TiZnGa(11-20) surface in P-6m2, 4.2 Å thick layer by HSEsol -> work function Φ 4.81 eV
ordered Hf0.75Zr0.25Fe(110) surface in P4/mmm, 11.0 Å thick layer by r2SCAN -> work function Φ 4.34 eV
YHfN2 in R-3m, (11-20) surface, 4.9 Å film by r2SCAN -> work function Φ 2.84 eV
FePt2Ni6(001) surface in C2/m, 7.2 Å thick layer by HSE06 -> work function Φ 4.67 eV
ZrAuIn(10-10) surface in P-62m, 6.2 Å thick layer by PBEsol -> work function Φ 4.06 eV
CaMg4La5(110) surface in P4/mmm, 8.3 Å thick layer by r2SCAN -> work function Φ 3.13 eV
TaCrAlC(11-20) surface in P-6m2, 7.4 Å thick layer by r2SCAN -> work function Φ 3.93 eV
BaMg2Ge2(100) surface in I4/mmm, 9.2 Å thick layer by rVV10 -> work function Φ 3.34 eV
Ti2Co2Al(100) surface in P4/mbm, 6.8 Å thick layer by r2SCAN -> work function Φ 3.88 eV
Hf4MoPd3(110) surface in P4/mmm, 4.6 Å thick layer by HSE06 -> work function Φ 3.91 eV
Ti4AuZn in P4/mmm, (110) surface, 4.2 Å film by BLYP -> work function Φ 3.03 eV
Nb5Cr4Fe(101) surface in P4/mmm, 6.0 Å thick layer by optB88-vdW -> work function Φ 3.54 eV
Sc5Pd4Zn(110) surface in P4/mmm, 4.6 Å thick layer by HSE06 -> work function Φ 3.43 eV
Bi3Se3O(0001) surface in P63/m, 9.0 Å thick layer by GAM -> work function Φ 3.90 eV
Ga2Al3O8(100) surface in C2/m, 13.5 Å thick layer by r²SCAN+D3(BJ) -> work function Φ 7.07 eV
Sc2N(001) surface in I41/amd, 9.5 Å thick layer by PBEsol -> work function Φ 2.84 eV
YZnSn2(100) surface in P4/nmm, 6.5 Å thick layer by OFR2 -> work function Φ 4.12 eV
CeAgGe(11-20) surface in P63mc, 4.5 Å thick layer by PBEsol -> work function Φ 3.70 eV
HfCo6Ga5(010) surface in Cmmm, 6.1 Å thick layer by PBEsol -> work function Φ 4.96 eV
La2CoAg(110) surface in P21/m, 10.3 Å thick layer by PBEsol -> work function Φ 2.96 eV
MgScPtAu(110) surface in F-43m, 6.9 Å thick layer by MS0 -> work function Φ 3.99 eV
HfIn2(010) surface in Cmmm, 6.7 Å thick layer by PBEsol -> work function Φ 4.10 eV
RhPd5(110) surface in P4/mmm, 3.9 Å thick layer by r²SCAN+D3(BJ)-ATM -> work function Φ 5.06 eV
Ti3SnC(100) surface in P4/mbm, 8.9 Å thick layer by LDA -> work function Φ 3.19 eV